Ce2Zn17 (space group R-3m)
functional: GGA-PBE
remark: doubtful
D(E) averaged from about 0.4 eV below to about 0.4 eV above EF: 0.838 states/eV per atom
electron spin polarization in an energy window around EF: 49.86 %

Cd5HgTe6 (space group C2/m), at 3 GPa
functional: GGA-PBE
remark: doubtful
D(E) averaged from about 0.4 eV below to about 0.4 eV above EF: 0.280 states/eV per atom

orthorhombic niobium tungsten vanadium oxide (NbWV2O8) (space group Cmm2), non-spin-polarized
functional: GGA-PBE
D(E) averaged from about 0.4 eV below to about 0.4 eV above EF: 0.550 states/eV per atom

orthorhombic cobalt germanide (CoGe2) (space group Cmce), at p = 8 GPa
functional: GGA-PBEsol
D(E) averaged from about 0.4 eV below to about 0.4 eV above EF: 0.372 states/eV per atom